Calculated properties

[LDA] SnSi4Ge5 [Imm2, orthorhombic] (remark: doubtful: it includes the strain energy of another functional's geometry): formation enthalpy = 0.0 eV atom⁻¹
[WC] CsPbBr3 [I4/mcm] (remark: doubtful: it includes the strain energy of another functional's geometry): total-energy difference E − E_Pm-3m = -11.69 meV/atom